First-principles data

- tetragonal GaIn5Cu2P4S4 in I-42m: GGA-PBEsol volume 22.3 Å³ per atom
- orthorhombic hafnium tantalum tungsten silicide (HfTa2WSi2) in Fmm2: HSE volume 16.1 Å³ per atom
- Ni4AuSn in C2/m: PET-OMat-S (machine-learned potential) volume 13.4 Å³ per atom
- La4PdPSe2 in P2/m: HSE volume 28.1 Å³ per atom
- Hf2Zr2N3 in C2/m: GGA-PBEsol volume 13.3 Å³ per atom
- orthorhombic vanadium molybdenum boride (VMoB2) in Pmc2_1: SevenNet-0 (machine-learned potential) volume 9.8 Å³ per atom
- tetragonal Nb2Ir2GaBi intermetallic in I-42d: PBE0 volume 19.3 Å³ per atom
- tetragonal NbW3Mo2 intermetallic in P4/mmm: r²SCAN volume 16.1 Å³ per atom
- rhombohedral CaAg2Ga intermetallic in R-3m: r²SCAN volume 21.7 Å³ per atom
- orthorhombic PtAl3 intermetallic in Pnma: r²SCAN volume 16.3 Å³ per atom
- orthorhombic yttrium palladium platinum arsenide (Y2PdPtAs2) in Pmc2_1: r²SCAN volume 20.1 Å³ per atom
- Sc4BBrCl4 in C2/m: GGA-PBEsol volume 20.7 Å³ per atom
- cubic ScCo4Au intermetallic in F-43m: r²SCAN volume 13.3 Å³ per atom
- tetragonal GeSc2Te4 in I-4: B3PW91 volume 38.2 Å³ per atom
- Rb2InBiI6 in R3: GGA-PBEsol volume 46.5 Å³ per atom
- orthorhombic AlGa2N2P in Imm2: HSE volume 13.7 Å³ per atom